Calculated properties

* CdGa3 (P4/mmm): PET-OMAD-S (machine-learned potential) volume per atom 19.0 Å³/atom
* orthorhombic ordered MoSi0.5Ge0.5 (Amm2, No. 38): optB88-vdW heat of formation 0.07 eV/atom
* trigonal NaBaLaCl6 (P3, No. 143), at the lattice parameters of NaBaLaBr6: PBEsol (remark: without LO-TO splitting) maximum zone-center phonon frequency (no LO-TO splitting) 193 cm^-1
* tetragonal Ta2NbWGe2Si6 (I4mm, No. 107): HSEsol near-Fermi-level density of states (DOS, window half-width ≈ 0.4 eV) 0.219 states/eV per atom
* CaZnSi2N4 (I-4): evGW@r2SCAN computed E_gap 4.70 eV
* rhombohedral YZn2Al (R-3m, No. 166): PBEsol heat of formation -0.32 eV/atom
* hexagonal SrCdSi (P6_3/mmc, No. 194), at the lattice parameters of SrAgSi: r²SCAN mean distance to the closest neighbouring atom 2.808 Å, ⟨d⟩ from the Cd site to its 3 NNs 2.502 Å
* Cu3ZnAl2 (P4/mmm): GAM heat of formation -0.15 eV/atom
* SrCaSnO4 (Pmc21): r²SCAN mean Sr–neighbor distance (7 nearest neighbors) 2.546 Å
* Pb3Mg2S3Se2 (R3m): HSE06 heat of formation -0.89 eV/atom
* Nb10CoIr (C2/m): optB88-vdW (remark: doubtful: it includes the strain energy of another functional's geometry) enthalpy of mixing ΔH_mix from the Cmmm end members Nb5Ir and Nb5Co -1.447 meV/atom
* tetragonal Be2SnGeP4 (I-4, No. 82): r²SCAN (remark: without LO-TO splitting) maximum zone-center phonon frequency (no LO-TO splitting) 595 cm^-1
* rhombohedral Na2PbSnCl6 (R3, No. 146): PBEsol lowest optical phonon frequency at Γ (imaginary shown as negative) 52.69 cm^-1
* monoclinic CaZnSn (C2/m, No. 12): PBEsol lowest optical phonon frequency at Γ (imaginary shown as negative) 67.13 cm^-1, electron-phonon coupling constant λ 0.444, electronic MFP λ_e (T = 300 K) 5.870 nm
* α-stannous sulfide (Pnma, No. 62), -2% biaxial strain parallel to (100): LDA elastic strain energy 6.055 meV/atom, direction-averaged in-plane stress σ_ip (positive for tension) -2.203 GPa
* Cd2HgZn3S6 (P3m1): r²SCAN volume per atom 22.4 Å³/atom